{"compound": "FeLiAs", "space_group": "P4/nmm", "system": "neutral iron vacancy defect, 24 atoms per supercell", "method": "DFT (PBEsol)", "mean outward displacement of first-shell atoms from the defect site [Å]": -0.092, "maximum atomic displacement in the host lattice [Å]": 0.131}
{"compound": "LiCaN", "space_group": "Pnma", "system": "neutral Ca vacancy, 24-atom cell", "method": "DFT (r2SCAN)", "mean outward displacement of first-shell atoms from the defect site [Å]": -0.411, "maximum atomic displacement in the host lattice [Å]": 2.297}
{"compound": "NbP", "space_group": "I4_1md", "system": "neutral niobium vacancy defect, (001)-oriented, in-plane biaxial strain of +1%, supercell size 36 atoms", "method": "DFT (PBEsol)", "mean outward displacement of first-shell atoms from the defect site [Å]": -0.032, "maximum atomic displacement in the host lattice [Å]": 0.083}
{"compound": "AlGa2As3", "space_group": "P3m1", "system": "neutral antisite arsenic on the aluminum sublattice, 24 atoms per supercell", "method": "DFT (PBEsol)", "mean outward displacement of first-shell atoms from the defect site [Å]": 0.108, "maximum atomic displacement in the host lattice [Å]": 0.127}
{"compound": "monoclinic NbYO4", "system": "neutral yttrium vacancy defect, 24 atoms per supercell", "method": "DFT (r2SCAN)", "mean outward displacement of first-shell atoms from the defect site [Å]": 0.160, "maximum atomic displacement in the host lattice [Å]": 0.321}
{"compound": "Cu6SeS5", "space_group": "P3m1", "system": "neutral copper vacancy defect (site 6 of 6), 36 atoms per supercell", "method": "DFT (PBE)", "mean outward displacement of first-shell atoms from the defect site [Å]": -0.017, "maximum atomic displacement in the host lattice [Å]": 0.078}
{"compound": "SnGeSi2O8", "space_group": "C2", "system": "neutral oxygen vacancy defect (site 2 of 4), 24 atoms per supercell", "method": "DFT (r2SCAN)", "mean outward displacement of first-shell atoms from the defect site [Å]": -0.292, "maximum atomic displacement in the host lattice [Å]": 0.470}
{"compound": "ordered Cd0.75Zn0.25S", "space_group": "P3m1", "system": "neutral cadmium vacancy defect (site 2 of 3), 32 atoms per supercell", "method": "DFT (PBEsol)", "mean outward displacement of first-shell atoms from the defect site [Å]": -0.160, "maximum atomic displacement in the host lattice [Å]": 0.204}
{"compound": "bulk Janus 2H-MoSSe", "system": "neutral selenium vacancy defect, 24 atoms per supercell", "method": "rev-vdW-DF2", "mean outward displacement of first-shell atoms from the defect site [Å]": -0.043, "maximum atomic displacement in the host lattice [Å]": 0.050}
{"compound": "Ti3NbO8", "space_group": "P2/m", "system": "neutral oxygen vacancy defect (site 1 of 4), 24 atoms per supercell", "method": "DFT (PBE)", "mean outward displacement of first-shell atoms from the defect site [Å]": 0.282, "maximum atomic displacement in the host lattice [Å]": 0.444}
{"compound": "ordered AlP0.2As0.8", "space_group": "R3m", "system": "neutral arsenic vacancy defect (site 1 of 4), 40 atoms per supercell", "method": "DFT (PBEsol)", "mean outward displacement of first-shell atoms from the defect site [Å]": -0.250, "maximum atomic displacement in the host lattice [Å]": 0.530}
{"compound": "SnMg3", "space_group": "P6_3/mmc", "system": "neutral tin vacancy defect, 24 atoms per supercell", "method": "DFT (r2SCAN)", "mean outward displacement of first-shell atoms from the defect site [Å]": -0.027, "maximum atomic displacement in the host lattice [Å]": 0.051}
{"compound": "hexagonal GeO2", "system": "neutral germanium vacancy defect, 27 atoms per supercell", "method": "DFT (PBEsol)", "mean outward displacement of first-shell atoms from the defect site [Å]": -0.210, "maximum atomic displacement in the host lattice [Å]": 0.625}
{"compound": "spinel CdIn2O4", "space_group": "Fd-3m", "system": "neutral In vacancy, 28-atom cell", "method": "DFT (PBE)", "mean outward displacement of first-shell atoms from the defect site [Å]": 0.250, "maximum atomic displacement in the host lattice [Å]": 0.274}
{"compound": "Al2GaAs3", "space_group": "P3m1", "system": "neutral aluminum vacancy defect (site 2 of 2), 24 atoms per supercell", "method": "DFT (PBEsol)", "mean outward displacement of first-shell atoms from the defect site [Å]": -0.223, "maximum atomic displacement in the host lattice [Å]": 0.315}
{"compound": "ordered In0.5Ga0.5Sb", "space_group": "P3m1", "system": "neutral antisite gallium on the indium sublattice (site 2 of 3), 36 atoms per supercell", "method": "DFT-LDA", "mean outward displacement of first-shell atoms from the defect site [Å]": -0.129, "maximum atomic displacement in the host lattice [Å]": 0.142}
{"compound": "CuCaF4", "space_group": "I4/mcm", "system": "neutral copper vacancy defect, 24 atoms per supercell", "method": "DFT (PBE)", "mean outward displacement of first-shell atoms from the defect site [Å]": 0.299, "maximum atomic displacement in the host lattice [Å]": 0.310}
{"compound": "TiWSe4", "space_group": "P-6m2", "system": "neutral selenium vacancy defect (next to 3 Ti), 24 atoms per supercell", "method": "rev-vdW-DF2", "mean outward displacement of first-shell atoms from the defect site [Å]": 0.274, "maximum atomic displacement in the host lattice [Å]": 0.715}
{"compound": "AlInScN3", "space_group": "P3m1", "system": "neutral nitrogen vacancy defect (next to 3 Al and 3 In), 24 atoms per supercell", "method": "DFT-LDA", "mean outward displacement of first-shell atoms from the defect site [Å]": 0.033, "maximum atomic displacement in the host lattice [Å]": 0.142}
{"compound": "AlGaMgSe4", "space_group": "I-4", "system": "neutral antisite gallium on the aluminum sublattice, 35 atoms per supercell", "method": "DFT (PBEsol)", "mean outward displacement of first-shell atoms from the defect site [Å]": 0.018, "maximum atomic displacement in the host lattice [Å]": 0.029}
{"compound": "Al4As2PSb", "space_group": "Pm", "system": "neutral phosphorus vacancy defect, 32 atoms per supercell", "method": "DFT (PBE)", "mean outward displacement of first-shell atoms from the defect site [Å]": -0.148, "maximum atomic displacement in the host lattice [Å]": 0.731}
{"compound": "ordered Mg0.8Cd0.2Se", "space_group": "Cm", "system": "neutral selenium vacancy defect (site 1 of 5), 30 atoms per supercell", "method": "DFT (r2SCAN)", "mean outward displacement of first-shell atoms from the defect site [Å]": -0.295, "maximum atomic displacement in the host lattice [Å]": 0.908}
{"compound": "LT-PtTiGe", "system": "neutral antisite titanium on the platinum sublattice, 48 atoms per supercell", "method": "DFT (PBEsol)", "mean outward displacement of first-shell atoms from the defect site [Å]": 0.008, "maximum atomic displacement in the host lattice [Å]": 0.041}
{"compound": "ordered Mg0.5Zn0.5O", "space_group": "P3m1", "system": "neutral magnesium vacancy defect, 36 atoms per supercell", "method": "DFT (PBEsol)", "mean outward displacement of first-shell atoms from the defect site [Å]": 0.225, "maximum atomic displacement in the host lattice [Å]": 0.332}
{"compound": "γ-InSe", "space_group": "R3m", "system": "neutral selenium vacancy defect (site 2 of 2), 28 atoms per supercell", "method": "r2SCAN+D3(BJ)", "mean outward displacement of first-shell atoms from the defect site [Å]": -0.316, "maximum atomic displacement in the host lattice [Å]": 0.362}
{"compound": "C49 TiSi2", "space_group": "Cmcm", "system": "neutral Si vacancy (8-fold site), 30-atom cell", "method": "DFT (PBEsol)", "mean outward displacement of first-shell atoms from the defect site [Å]": -0.032, "maximum atomic displacement in the host lattice [Å]": 0.123}
{"compound": "MoSi4C5", "space_group": "P3m1", "system": "neutral carbon vacancy defect (site 3 of 5), 40 atoms per supercell", "method": "DFT (PBEsol)", "mean outward displacement of first-shell atoms from the defect site [Å]": 0.056, "maximum atomic displacement in the host lattice [Å]": 0.078}
{"compound": "InGaAl2O6", "space_group": "Cm", "system": "neutral O vacancy (next to 2 Al and 1 Ga), 30-atom cell", "method": "DFT (PBE)", "mean outward displacement of first-shell atoms from the defect site [Å]": -0.016, "maximum atomic displacement in the host lattice [Å]": 0.428}
{"compound": "Zr2PbBaO6", "space_group": "Amm2", "system": "neutral oxygen vacancy defect (3-fold site), 30 atoms per supercell", "method": "DFT (PBEsol)", "mean outward displacement of first-shell atoms from the defect site [Å]": 0.005, "maximum atomic displacement in the host lattice [Å]": 0.342}
{"compound": "ordered PdTe0.5Se1.5", "space_group": "Pc", "system": "neutral palladium vacancy defect (next to 4 Se and 2 Te), 24 atoms per supercell", "method": "rev-vdW-DF2", "mean outward displacement of first-shell atoms from the defect site [Å]": -0.024, "maximum atomic displacement in the host lattice [Å]": 0.106}
{"compound": "L12 SnPd3", "system": "neutral antisite tin on the palladium sublattice, 32 atoms per supercell", "method": "DFT (PBE)", "mean outward displacement of first-shell atoms from the defect site [Å]": 0.026, "maximum atomic displacement in the host lattice [Å]": 0.179}
{"compound": "Ba-122 (Fe2BaAs2)", "system": "neutral barium vacancy defect, 25 atoms per supercell", "method": "DFT (PBE)", "remark": "doubtful", "mean outward displacement of first-shell atoms from the defect site [Å]": -0.024, "maximum atomic displacement in the host lattice [Å]": 0.165}